Calculated properties

[PBEsol] Ga₁₂NiO₁₉ (space group R3̄, No. 148), temperature: 300: four-phonon scattering fraction for heat-carrying phonons at room temperature (BTE, PBEsol) = 15.4 %, thermal-conductivity-weighted median phonon mean free path Λ50 at room temperature (Boltzmann transport, PBEsol) = 67.3 nm
[PBEsol] Sr3WO6 (space group P43), temperature: 300: four-phonon scattering fraction for heat-carrying phonons at room temperature (BTE, PBEsol) = 8.2 %, thermal-conductivity-weighted median phonon mean free path Λ50 at room temperature (Boltzmann transport, PBEsol) = 28.6 nm
[PBEsol] rock-salt NiO, temperature: 300, grain: 20: four-phonon scattering fraction for heat-carrying phonons at room temperature (BTE, PBEsol) = 10.0 %, thermal-conductivity-weighted median phonon mean free path Λ50 at room temperature (Boltzmann transport, PBEsol) = 11.4 nm